Simulation summary

gaseous CFI3 (name: fluorotriiodomethane) was studied in binary-encounter-Bethe (BEB) theory on G0W0 levels//ωB97X-D3(BJ) (remark: not checked against measurements), where its electron energy E_max at peak ionization cross section equals 60 eV.
gaseous CFCl3 (name: trichlorofluoromethane) was studied in binary-encounter-Bethe (BEB) theory on G0W0 levels//ωB97X-D3(BJ) (remark: not checked against measurements), where its electron energy E_max at peak ionization cross section equals 78 eV.
gaseous GaCl(OiPr) (name: chloro(isopropoxo)gallium) was studied in binary-encounter-Bethe (BEB) theory on G0W0 levels//ωB97X-D3(BJ) (remark: not checked against measurements), where its electron energy E_max at peak ionization cross section equals 76 eV.
gaseous GeMe2Cl (name: chlorodimethylgermanium) was studied in binary-encounter-Bethe (BEB) theory on G0W0 levels//ωB97X-D3(BJ) (remark: not checked against measurements), where its electron energy E_max at peak ionization cross section equals 66 eV.
gaseous SiHEt3 (name: triethylsilane) was studied in binary-encounter-Bethe (BEB) theory on G0W0 levels//ωB97X-D3(BJ) (remark: not checked against measurements), where its electron energy E_max at peak ionization cross section equals 70 eV.
Within binary-encounter-Bethe (BEB) theory on G0W0 levels//ωB97X-D3(BJ), gaseous GeH2(SiH3) (name: dihydrido(silyl)germanium) (remark: not checked against measurements) is found to have an electron energy E_max at peak ionization cross section of 55 eV.
gaseous AsS2 (name: arsenic disulfide) was studied in binary-encounter-Bethe (BEB) theory on G0W0 levels//ωB97X-D3(BJ) (remark: not checked against measurements), where its electron energy E_max at peak ionization cross section equals 57 eV.
gaseous SiH3(CH2SiMe3) (name: (trimethylsilylmethyl)silane) was studied in binary-encounter-Bethe (BEB) theory on G0W0 levels//ωB97X-D3(BJ) (remark: not checked against measurements), where its electron energy E_max at peak ionization cross section equals 66 eV.
Within binary-encounter-Bethe (BEB) theory on G0W0 levels//ωB97X-D3(BJ), gaseous MgH (name: magnesium monohydride) (remark: not checked against measurements) is found to have an electron energy E_max at peak ionization cross section of 37 eV.
Within binary-encounter-Bethe (BEB) theory on G0W0 levels//ωB97X-D3(BJ), gaseous PHBr2 (name: dibromophosphine) (remark: not checked against measurements) is found to have an electron energy E_max at peak ionization cross section of 60 eV.
Within binary-encounter-Bethe (BEB) theory on Hartree-Fock orbitals with an ωB97M-V threshold, gaseous SiF3(hmds) (name: (bis(trimethylsilyl)amino)trifluorosilane) (remark: not checked against measurements) is found to have an electron energy E_max at peak ionization cross section of 81 eV.
Within binary-encounter-Bethe (BEB) theory on G0W0 levels//ωB97X-D3(BJ), gaseous SnH(CF3) (name: hydrido(trifluoromethyl)tin) (remark: not checked against measurements) is found to have an electron energy E_max at peak ionization cross section of 88 eV.